Compound & Symmetry & Case & Method & Density of states within about 0.2 eV of the Fermi level [states/eV per atom] \\
\hline
Ca$_3$Cd$_2$As$_4$ & C2/m, #12 & on the lattice of Ca3Cd2P4 & LDA & 0.141 \\